r2SCAN + Landauer transport run on the Σ3 (110)/(114)[1-10] asymmetric tilt grain boundary in bcc Mo (remark: this method missed its lab check) finished: resistance-area product = 0.886 fΩ m², 1 − T̄ for electrons incident from the (110) grain (T̄ = mean transmission probability) = 49.9 %, 1 − T̄ for electrons incident from the (114) grain (T̄ = mean transmission probability) = 52.8 %, Landauer conductance per unit cross-sectional area = 0.5799 ×10¹⁵ S/m²
PBEsol + Landauer transport run on Σ11 (332)/[1-10] symmetrical tilt grain boundary in fcc copper (remark: the same calculation in r2SCAN missed its lab check) finished: resistance-area product = 0.184 fΩ m², average electron reflection coefficient = 17.1 %, Landauer conductance per unit cross-sectional area = 0.9306 ×10¹⁵ S/m²
PBEsol + Landauer transport run on Σ49 (853)[-111] symmetric tilt grain boundary in bcc Ta (remark: the same calculation in r2SCAN missed its lab check) finished: resistance-area product = 0.722 fΩ m², average electron reflection coefficient = 56.1 %, Landauer conductance per unit cross-sectional area = 0.7775 ×10¹⁵ S/m²
r2SCAN + Landauer transport run on fcc iridium (111) junction containing 3.5 nitrogen atoms per square nanometre at the interface, written bottom/top, close-packed rows ∥, the two leads aligned with each other (remark: this method missed its lab check on sharp joins of pure metals; an idealized interface) finished: resistance-area product = 0.266 fΩ m², average electron reflection coefficient = 33.6 %, Landauer conductance per unit cross-sectional area = 1.259 ×10¹⁵ S/m²
r2SCAN + Landauer transport run on asymmetric 61.9° grain boundary (1 -5 5)/(-7 -1 1) (Σ17) in fcc Rh (remark: this method missed its lab check) finished: resistance-area product = 0.335 fΩ m², 1 − T̄ for electrons incident from the (1 -5 5) grain (T̄ = mean transmission probability) = 43.2 %, 1 − T̄ for electrons incident from the (-7 -1 1) grain (T̄ = mean transmission probability) = 44.6 %, Landauer conductance per unit cross-sectional area = 1.310 ×10¹⁵ S/m²